DFT results

We ran r²SCAN on an O atom (bonded to 2 Ga and 1 Zn; 3.22 Å from the defect) at interstitial H (charge -1; as a hydroxyl; nearest metals Ga at 2.4 Å, Zn at 2.6 Å, Ga at 2.6 Å, In at 2.7 Å and In at 2.9 Å) in amorphous InGaZnO₄ cooled from the melt at 3 K/ps (remark: not checked against measurements; a learned potential made the glass; metals trap two of the electrons, and in HSE06 such forms are almost never as stable as charge +1; includes a lasting rearrangement of the glass; without the cell's charged background, about 0.2 eV higher per unit of positive charge; with the core hole its sign may differ) and found that its O 1s binding energy shift in the initial-state approximation, relative to the O mean in the pristine film is 0.26 eV and its O 1s binding energy shift in the initial-state approximation, relative to the same atom without the defect is -0.01 eV.